At the r2SCAN level, tetragonal LaNi2Ga2 (I4/mmm) shows an unscreened free-carrier plasma energy ħω_p of 4.90 eV, a smallest eigenvalue of the unscreened plasma frequency tensor of 4.77 eV, an energy of the lowest plasmon mode of 13.54 eV, a −Re(ε)/Im(ε) at a wavelength of 633 nm of 0.32, a solar absorptivity of the opaque material of 39 % and a VLT (10 nm film) of 38 %.
According to r2SCAN, orthorhombic TmOsB2 (Pnma) has an unscreened free-carrier plasma energy ħω_p of 2.01 eV, a smallest eigenvalue of the unscreened plasma frequency tensor of 1.80 eV, an energy of the lowest plasmon mode of 21.12 eV, a solar absorptivity of the opaque material of 52 %, a VLT (10 nm film) of 24 % and a width of the hyperbolic frequency range of 0.00 eV.
At the r2SCAN level, orthorhombic YMg3Pt2 (Pmc21) shows an unscreened free-carrier plasma energy ħω_p of 4.19 eV, a smallest eigenvalue of the unscreened plasma frequency tensor of 3.38 eV, an energy of the lowest plasmon mode of 11.71 eV, a −Re(ε)/Im(ε) at a wavelength of 633 nm of 0.47, a solar absorptivity of the opaque material of 35 % and a VLT (10 nm film) of 27 %.
According to r2SCAN, hexagonal Ti5Sn (P-62m) has an unscreened free-carrier plasma energy ħω_p of 2.71 eV, a smallest eigenvalue of the unscreened plasma frequency tensor of 2.20 eV, an energy of the lowest plasmon mode of 17.18 eV, a −Re(ε)/Im(ε) at a wavelength of 633 nm of 0.08, a solar absorptivity of the opaque material of 41 % and a VLT (10 nm film) of 19 %.
At the r2SCAN level, orthorhombic V2IrGa (Immm) shows an unscreened free-carrier plasma energy ħω_p of 3.39 eV, a smallest eigenvalue of the unscreened plasma frequency tensor of 2.33 eV, an energy of the lowest plasmon mode of 20.49 eV, a solar absorptivity of the opaque material of 43 %, a VLT (10 nm film) of 18 % and a width of the hyperbolic frequency range of 0.00 eV.
At the r2SCAN level, monoclinic V3Al2 (C2/c) shows an unscreened free-carrier plasma energy ħω_p of 2.58 eV, a smallest eigenvalue of the unscreened plasma frequency tensor of 2.27 eV, an energy of the lowest plasmon mode of 18.63 eV, a solar absorptivity of the opaque material of 41 %, a VLT (10 nm film) of 17 % and a width of the hyperbolic frequency range of 0.00 eV.
According to r2SCAN, rhombohedral ZnSbF6 (R-3) has an unscreened free-carrier plasma energy ħω_p of 2.10 eV, a smallest eigenvalue of the unscreened plasma frequency tensor of 1.96 eV, an energy of the lowest plasmon mode of 1.43 eV, an interband threshold energy E_ib of 3.86 eV, a transparency bandwidth above the plasmon resonance of 2.43 eV and a solar absorptivity of the opaque material of 77 %.
At the r2SCAN level, orthorhombic YZrSi2 (Amm2) shows an unscreened free-carrier plasma energy ħω_p of 3.27 eV, a smallest eigenvalue of the unscreened plasma frequency tensor of 2.35 eV, an energy of the lowest plasmon mode of 16.48 eV, a solar absorptivity of the opaque material of 50 %, a VLT (10 nm film) of 28 % and a width of the hyperbolic frequency range of 0.00 eV.
According to r2SCAN, IrAl3 (P63/mmc) has an unscreened free-carrier plasma energy ħω_p of 3.41 eV, a smallest eigenvalue of the unscreened plasma frequency tensor of 3.33 eV, an energy of the lowest plasmon mode of 19.68 eV, a solar absorptivity of the opaque material of 62 %, a VLT (10 nm film) of 37 % and a width of the hyperbolic frequency range of 0.00 eV.
According to r2SCAN, La6RhAg5 (Cmmm) has an unscreened free-carrier plasma energy ħω_p of 3.68 eV, a smallest eigenvalue of the unscreened plasma frequency tensor of 3.35 eV, an energy of the lowest plasmon mode of 10.70 eV, a solar absorptivity of the opaque material of 42 %, a VLT (10 nm film) of 28 % and a width of the hyperbolic frequency range of 0.00 eV.
According to r2SCAN, PtSc6S4 (Cmcm) has an unscreened free-carrier plasma energy ħω_p of 2.49 eV, a smallest eigenvalue of the unscreened plasma frequency tensor of 1.86 eV, an energy of the lowest plasmon mode of 18.13 eV, a −Re(ε)/Im(ε) at a wavelength of 633 nm of 0.44, a solar absorptivity of the opaque material of 45 % and a VLT (10 nm film) of 48 %.
According to r2SCAN, trigonal Sr3Al2ZrO9 (P-3m1) has an unscreened free-carrier plasma energy ħω_p of 1.90 eV, a smallest eigenvalue of the unscreened plasma frequency tensor of 1.61 eV, an energy of the lowest plasmon mode of 1.42 eV, a transparency bandwidth above the plasmon resonance of 4.45 eV, a solar absorptivity of the opaque material of 71 % and a VLT (10 nm film) of 95 %.
At the r2SCAN level, orthorhombic ordered VW0.25Mo0.75 (Pmmm) shows an unscreened free-carrier plasma energy ħω_p of 7.47 eV, a smallest eigenvalue of the unscreened plasma frequency tensor of 7.05 eV, an energy of the lowest plasmon mode of 11.38 eV, a −Re(ε)/Im(ε) at a wavelength of 633 nm of 0.02, a solar absorptivity of the opaque material of 33 % and a VLT (10 nm film) of 15 %.
According to r2SCAN, rhombohedral Pt3AuB (R-3m) has an unscreened free-carrier plasma energy ħω_p of 6.02 eV, a smallest eigenvalue of the unscreened plasma frequency tensor of 5.00 eV, an energy of the lowest plasmon mode of 23.80 eV, a −Re(ε)/Im(ε) at a wavelength of 633 nm of 0.46, a solar absorptivity of the opaque material of 35 % and a VLT (10 nm film) of 31 %.
At the r2SCAN level, YIr2Al4 (Pnma) shows an unscreened free-carrier plasma energy ħω_p of 3.47 eV, a smallest eigenvalue of the unscreened plasma frequency tensor of 2.49 eV, an energy of the lowest plasmon mode of 17.95 eV, a −Re(ε)/Im(ε) at a wavelength of 633 nm of 0.37, a solar absorptivity of the opaque material of 38 % and a VLT (10 nm film) of 29 %.
At the r2SCAN level, trigonal Rh2Pd (P-3m1) shows an unscreened free-carrier plasma energy ħω_p of 7.65 eV, a smallest eigenvalue of the unscreened plasma frequency tensor of 7.03 eV, an energy of the lowest plasmon mode of 8.58 eV, a −Re(ε)/Im(ε) at a wavelength of 633 nm of 1.2, a solar absorptivity of the opaque material of 17 % and a VLT (10 nm film) of 13 %.
According to r2SCAN, Sc3Zn9Ga2 (Immm) has an unscreened free-carrier plasma energy ħω_p of 4.31 eV, a smallest eigenvalue of the unscreened plasma frequency tensor of 3.87 eV, an energy of the lowest plasmon mode of 13.62 eV, a −Re(ε)/Im(ε) at a wavelength of 633 nm of 0.15, a solar absorptivity of the opaque material of 39 % and a VLT (10 nm film) of 24 %.
At the r2SCAN level, SrNb2Ir2 (I4/mmm) shows an unscreened free-carrier plasma energy ħω_p of 3.63 eV, a smallest eigenvalue of the unscreened plasma frequency tensor of 2.98 eV, an energy of the lowest plasmon mode of 13.82 eV, a solar absorptivity of the opaque material of 50 %, a VLT (10 nm film) of 29 % and a width of the hyperbolic frequency range of 0.00 eV.
According to r2SCAN, B2 CoSi has an unscreened free-carrier plasma energy ħω_p of 4.90 eV, an energy of the lowest plasmon mode of 23.62 eV, a solar absorptivity of the opaque material of 48 %, a VLT (10 nm film) of 27 % and a mean ε2 over 800–2500 nm (interband only, no Drude term) of 17.
According to r2SCAN, tetragonal La2Ni4GaSn3 (P-4m2) has an unscreened free-carrier plasma energy ħω_p of 4.06 eV, a smallest eigenvalue of the unscreened plasma frequency tensor of 3.24 eV, an energy of the lowest plasmon mode of 13.48 eV, a −Re(ε)/Im(ε) at a wavelength of 633 nm of 0.19, a solar absorptivity of the opaque material of 44 % and a VLT (10 nm film) of 38 %.
At the r2SCAN level, orthorhombic WRuB (Pnma) shows an unscreened free-carrier plasma energy ħω_p of 4.06 eV, a smallest eigenvalue of the unscreened plasma frequency tensor of 2.44 eV, a solar absorptivity of the opaque material of 42 %, a VLT (10 nm film) of 16 %, a width of the hyperbolic frequency range of 0.00 eV and a mean ε2 over 800–2500 nm (interband only, no Drude term) of 38.
According to r2SCAN, tetragonal Mg3In6Ga2 (I4/mmm) has an unscreened free-carrier plasma energy ħω_p of 5.89 eV, a smallest eigenvalue of the unscreened plasma frequency tensor of 3.94 eV, an energy of the lowest plasmon mode of 11.64 eV, a −Re(ε)/Im(ε) at a wavelength of 633 nm of 0.45, a solar absorptivity of the opaque material of 26 % and a VLT (10 nm film) of 10 %.
At the r2SCAN level, Hf4ZrMo (C2/m) shows an unscreened free-carrier plasma energy ħω_p of 3.65 eV, a smallest eigenvalue of the unscreened plasma frequency tensor of 3.00 eV, an energy of the lowest plasmon mode of 17.16 eV, a solar absorptivity of the opaque material of 42 %, a VLT (10 nm film) of 27 % and a width of the hyperbolic frequency range of 0.00 eV.
At the r2SCAN level, hexagonal Hf6BBi2 (P-62m) shows an unscreened free-carrier plasma energy ħω_p of 2.09 eV, a smallest eigenvalue of the unscreened plasma frequency tensor of 1.08 eV, an energy of the lowest plasmon mode of 17.66 eV, a solar absorptivity of the opaque material of 47 %, a VLT (10 nm film) of 22 % and a width of the hyperbolic frequency range of 0.03 eV.